Calculated properties

crystal & symmetry & method & ΔE$_{f}$ [eV per atom] \\
\hline
strontium zinc bismuth hydride SrZnBiH & P3m1 & HSE & -0.59 \\
AgBiP2Se6 & R3 & r²SCAN+rVV10 & -0.24 \\
LaPtAu & P4/nmm & r²SCAN+rVV10 & -0.97 \\
NaLu$_{3}$O$_{4}$Cl$_{2}$ & Cmcm & GGA-PBE & -2.75 \\